Computed values

Cd5HgS5Se (P3m1) / PET-OMAD-S (machine-learned potential) / formation energy: -0.54 eV/atom
PtSnS3Se, isolated sheet / GGA-PBE / formation energy: -0.40 eV/atom
InSbSe3 (R3m) / PET-OMAD-S (machine-learned potential) / formation energy: -0.05 eV/atom
CoKO4 (I4_1/a, #88) / AM05 / formation energy: -0.71 eV/atom